Simulation summary

Crystal  System  Method  Remark  Adsorption energy E$_{ads}$ (negative = bound) [eV]
SiH$_3$N(CH$_3$)$_2$ adsorbed on Si-terminated CoSi$_2$(111) precovered with 3.4 ethylcyclopentadienyl (EtCp) per nm²  surface cell area 1.49 nm²  RPBE//rev-vdW-DF2  the same calculation in rev-vdW-DF2 missed its lab check on clean surfaces; the layer has a lower arrangement that the search missed  0.22